NaBa3P [P63/mmc]; PET-OMat-S (machine-learned potential); K0 10 GPa
Hf3Zr3GaSb2 [No. 189]; PBEsol; K0 127 GPa
LiCa4Sc3 [No. 65]; PBEsol; K0 26 GPa
Sr3CaS2Cl4 [Pm]; r2SCAN+D3(BJ); K0 22 GPa
AgSn5Sb4 [No. 139]; PET-MAD-S 1.6 (machine-learned potential); K0 57 GPa
MnIr2Al3 [No. 123]; SevenNet-l3i5 (machine-learned potential); K0 131 GPa
Zn4Cu3Ag [No. 166]; PBEsol; K0 127 GPa
HgSnBi2 [R-3m]; PBEsol; K0 55 GPa
orthorhombic perovskite ZnGeO3; MACE-MPA-0 (machine-learned potential); K0 191 GPa
Mn4GaAl5 [No. 12]; MACE-MPA-0 (machine-learned potential); K0 94 GPa
W2Ru2Cu3Ni [No. 69]; HSE06; K0 246 GPa
Y4SiPTeSe [No. 10]; HSE06; K0 74 GPa
LaRh2Si2N [No. 139]; PBEsol; K0 179 GPa
Al3In5O12 [No. 44]; SevenNet-0 (machine-learned potential); K0 144 GPa
Ga3Al2P2Sb3 [No. 8]; PBEsol; K0 64 GPa
MnFe2Co2 [No. 2]; MACE-MPA-0 (machine-learned potential); K0 152 GPa